First-principles data

reaction CuI* + SiH3* → Cu* + SiH3I* on Cu(111)
functional: RPBE//rev-vdW-DF2
activation barrier from the separately adsorbed reactants: 1.12 eV

the reaction CH3C(O)NCH2* + O* → CH3C(O)NCH* + OH* on Ru(10-15)
functional: rev-vdW-DF2
remark: this method missed its lab check
activation barrier from the separately adsorbed reactants: 1.48 eV

elementary step CHCHCHCHCCHO* + O* → CCHCHCHCCHO* + OH* on Ir(211)
functional: optB88-vdW//rev-vdW-DF2
remark: the same calculation in rev-vdW-DF2 missed its lab check; a much lower path may exist
activation barrier from the separately adsorbed reactants: 2.36 eV

Langmuir–Hinshelwood step Al(CH3)2* + MoO2Br2* → Al(CH3)2Br* + MoO2Br* on Mo(111)
functional: RPBE//rev-vdW-DF2
remark: the barrier may be too low, as DFT didn't follow the whole path
activation barrier from the separately adsorbed reactants: 0.60 eV

Langmuir–Hinshelwood step HCl(a) + O(a) → OH(a) + Cl(a) on the Ni-terminated (100) face of delta-phase Ni2Si (cell edges ordered b < a < c)
functional: rev-vdW-DF2
remark: this method missed its lab check
activation barrier from the separately adsorbed reactants: 0.21 eV

reaction Mo((CH3)3CN)2(N(CH3)2)2* + H* → Mo((CH3)3CN)2(N(CH3)2)* + HN(CH3)2* on Si-terminated Mo3Si(110)
functional: RPBE//rev-vdW-DF2
remark: a lower path, on which other bonds change too, may exist
activation barrier from the separately adsorbed reactants: 1.01 eV

elementary step CHC(CF3)O* + O* → CC(CF3)O* + OH* on Rh(111)
functional: optB88-vdW//rev-vdW-DF2
remark: the same calculation in rev-vdW-DF2 missed its lab check
activation barrier from the separately adsorbed reactants: 1.48 eV

surface reaction Al(CH3CH(CH2)CH3)3(ads) + TiBr4(ads) → Al(CH3CH(CH2)CH3)3Br(ads) + TiBr3(ads) on Al-terminated γ-TiAl(110)
functional: rev-vdW-DF2
remark: this method missed its lab check; the saddle is only one stage's, and another may be higher; DFT didn't follow the whole path
activation barrier from the separately adsorbed reactants: 0.57 eV

Si2H6* + F* → SiH3SiH2* + HF* on the Si-terminated C49-TiSi2(021) surface (lattice parameters a < c < b)
functional: optB88-vdW//rev-vdW-DF2
remark: the same calculation in rev-vdW-DF2 missed its lab check; a lower path, on which other bonds change too, may exist
activation barrier from the separately adsorbed reactants: 1.42 eV

the reaction MoCl* + H* → Mo* + HCl* on Mo/Si-terminated tetragonal MoSi2(110)
functional: rev-vdW-DF2
remark: this method missed its lab check; a lower minimum lies just before the saddle
activation barrier from the separately adsorbed reactants: 2.08 eV

the reaction Al(CH3)3Cl* + Ti(CH3)Cl2* → Ti(CH3)2Cl2* + Al(CH3)2Cl* on Al-terminated Al3Ti(110)
functional: RPBE//rev-vdW-DF2
remark: the saddle is only one stage's, and another may be higher; DFT didn't follow the whole path
activation barrier from the separately adsorbed reactants: 0.37 eV

SiF_ads + H_ads -> HF_ads + Si_ads on TaSi2(10-12) (Si-terminated)
functional: optB88-vdW//rev-vdW-DF2
remark: the same calculation in rev-vdW-DF2 missed its lab check
activation barrier from the separately adsorbed reactants: 2.18 eV